DFT-HSE06 predicts that Rb2As2P (space group Fmmm) has a computed least direct gap of 1.03 eV and a computed band gap with spin-orbit coupling of 1.03 eV.

DFT-HSE06 predicts that V2TiO7 (space group Pa-3, cubic) has a computed least direct gap of 3.45 eV and a computed band gap with spin-orbit coupling of 3.43 eV.

DFT-HSE06 predicts that ordered Mg0.5Zn0.5SiO3 (space group Pbca, orthorhombic) has a computed least direct gap of 5.94 eV and a computed band gap with spin-orbit coupling of 5.94 eV.

DFT-HSE06 gives FePbLi4O6 (space group C2, monoclinic) a computed least direct gap of 1.83 eV and a computed band gap with spin-orbit coupling of 1.70 eV.

DFT-HSE06 gives Co5Ta4Sb5 (space group I-4, tetragonal) a computed least direct gap of 1.87 eV, a computed band gap with spin-orbit coupling of 1.51 eV and a computed least direct gap with spin-orbit coupling of 1.85 eV.

DFT-HSE06 gives BeCs2SiS4 (space group Fddd, orthorhombic) a computed least direct gap of 4.66 eV and a computed band gap with spin-orbit coupling of 4.42 eV.

DFT-r2SCAN gives Li2WO6Te (space group P2_1/c, monoclinic) a computed least direct gap of 4.04 eV and a computed band gap with spin-orbit coupling of 3.90 eV.

DFT-HSE06 predicts that C10H16Cl6 (space group C2/c, monoclinic) has a computed least direct gap of 7.08 eV and a computed band gap with spin-orbit coupling of 6.88 eV.

DFT-HSE06 predicts that Na2TlMnO4 (space group P2/m) has a computed least direct gap of 1.98 eV and a computed band gap with spin-orbit coupling of 1.98 eV.

DFT-HSE06 gives FeCaB14 (space group Imma, orthorhombic) a computed least direct gap of 1.68 eV.

DFT-HSE06 gives Er2NdNa3Se6 (space group C2/m, monoclinic) (remark: 4f levels left out) a computed least direct gap of 3.10 eV.

GW (G0W0@r2SCAN) predicts that barium metavanadate (BaV2O6) (space group C222, orthorhombic) has a computed least direct gap of 5.16 eV, a quasiparticle weight at valence top of 0.73, a quasiparticle weight at conduction bottom of 0.75, a computed band gap with spin-orbit coupling of 5.09 eV and a computed least direct gap with spin-orbit coupling of 5.16 eV.

DFT-r2SCAN predicts that Nb2CeCaO8 (space group I-4, tetragonal) has a computed least direct gap of 1.93 eV.

r2SCAN+U gives NiSr2PoO6 (space group C2/m, monoclinic) a computed least direct gap of 0.79 eV and a computed band gap with spin-orbit coupling of 0.80 eV.

DFT-HSE06 gives chromium(V) fluoride (CrF5) (space group Pnma, orthorhombic) a computed least direct gap of 3.10 eV.

r2SCAN+rVV10 gives C7H6BNO2 (space group Fdd2, orthorhombic) a computed least direct gap of 3.73 eV.

DFT-HSE06 predicts that 6H-perovskite Ru2NdBa3O9 (space group P6_3/mmc, hexagonal) (remark: 4f levels left out) has a computed least direct gap of 1.60 eV.

DFT-HSE06 predicts that PbZrV2O8 (space group P-3m1) has a computed least direct gap of 4.57 eV, a computed band gap with spin-orbit coupling of 4.42 eV and a computed least direct gap with spin-orbit coupling of 4.52 eV.

DFT-HSE06 gives PuCeH2Cl4 (space group P-6m2, hexagonal) a computed least direct gap of 3.45 eV.

DFT-HSE06 gives C11H19NO5 (space group P2_1, monoclinic) a computed least direct gap of 6.37 eV and a computed band gap with spin-orbit coupling of 6.37 eV.

DFT-HSE06 predicts that CuBi2SbO6 (space group P2_1/c, monoclinic) has a computed least direct gap of 2.98 eV, a computed band gap with spin-orbit coupling of 2.47 eV and a computed least direct gap with spin-orbit coupling of 2.57 eV.

DFT-HSE06 predicts that Ga2SrAs2 (space group P6_3/mmc, hexagonal) has a computed least direct gap of 0.36 eV, a computed band gap with spin-orbit coupling of 0.34 eV and a computed least direct gap with spin-orbit coupling of 0.34 eV.

DFT-HSE06 predicts that UCaNaCl6 (space group P-31c, trigonal) has a computed least direct gap of 3.16 eV.

DFT-HSE06 predicts that C26H29HgNO3 (space group P1, triclinic) has a computed least direct gap of 4.00 eV, a computed band gap with spin-orbit coupling of 3.82 eV and a computed least direct gap with spin-orbit coupling of 3.98 eV.